[ωB97M-V//ωB97X-D3(BJ)] gaseous Mn(MeCp)(CO)3⁻, anion of: tricarbonyl(methylcyclopentadienyl)manganese (remark: a structure keeps a stray imaginary mode; the ion is at best metastable): multiplicity of the electronic ground state = 2
[ωB97M-V//ωB97X-D3(BJ)] gaseous TaCl(OMe)⁻, anion of: chloro(methoxo)tantalum (remark: a ground state's spin is unsure): multiplicity of the electronic ground state = 3
[ωB97M-V//ωB97X-D3(BJ)] gaseous RuBr(CO)2⁺, cation of: bromodicarbonylruthenium: multiplicity of the electronic ground state = 1
[ωB97M-V//ωB97X-D3(BJ)] gaseous TaEt⁻, anion of: ethyltantalum: multiplicity of the electronic ground state = 4
[ωB97M-V//PBE0-D3(BJ)] gaseous [NiI2]2 (remark: spin-contaminated; a ground state's spin is unsure): ground-state spin multiplicity (2S+1) = 1
[ωB97M-V//PBE0-D3(BJ)] gaseous AsCl: ground-state spin multiplicity (2S+1) = 3
[ωB97M-V//ωB97X-D3(BJ)] gaseous PS⁻, anion of: phosphorus monosulfide: multiplicity of the electronic ground state = 3
[ωB97M-V//ωB97X-D3(BJ)] gaseous MoMe⁻, anion of: methylmolybdenum: multiplicity of the electronic ground state = 5
[ωB97M-V//ωB97X-D3(BJ)] gaseous MoOCl3⁻, anion of: trichlorooxomolybdenum: multiplicity of the electronic ground state = 3
[ωB97M-V//PBE0-D3(BJ)] gaseous [Cu(NEt2)]2: ground-state spin multiplicity (2S+1) = 1
[ωB97M-V//ωB97X-D3(BJ)] gaseous WO(NMe2)⁻, anion of: (dimethylamido)oxotungsten (remark: a ground state's spin is unsure): multiplicity of the electronic ground state = 3
[ωB97M-V//ωB97X-D3(BJ)] gaseous IrO(OH)⁻, anion of: hydroxooxoiridium: multiplicity of the electronic ground state = 2